Computed values

| crystal | symmetry | system | theory | remark | calculated bandgap energy [eV] |
|---|---|---|---|---|---|
| S4 Se3 Sn2 Te1 Zr2 | P3m1 | 2/2 SL | OFR2 | - | 0.00 |
| TaVIr2 | P4/mmm | 1 + 1 superlattice | PBEsol | - | 0.00 |
| Ag1 Al2 La1 Pt2 | P3̄m1 | - | HSE06 | - | 0.00 |
| Ru3 Ti4 W1 | P4/mmm | - | HSE06 | - | 0.00 |
| Nb2 Ni1 Ru1 | Pmma | 2/2 SL | r2SCAN | - | 0.00 |
| As1 Hg1 P1 | Pbcm | 2/2 SL | HSE06 | - | 0.00 |
| Cr2Rh | Fd-3m | - | WC | - | 0.00 |
| Cd1 S1 Se2 | C2/m | - | HSE06 | doubtful | 0.29 |
| MgMnW2O8 | P-1 | 2 + 2 superlattice | HSE06 | not the ground state | 3.35 |
| C2 Hf1 N2 Ta1 Ti2 | C2/m | 2/2 SL | HSE06 | - | 0.00 |
| Ba1 Se2 Te1 | P4̄2₁m | - | HSEsol | - | 1.79 |
| KNbO3 | Amm2 | - | evGW0@PBEsol | - | 4.02 |